DFT results

* wurtzite HgS (101̄0) surface, 14.4 Å film: HSE06 ionisation energy 6.08 eV; vs observed: HgS (phase not stated): ionisation energy 5.9 eV (photoelectric threshold)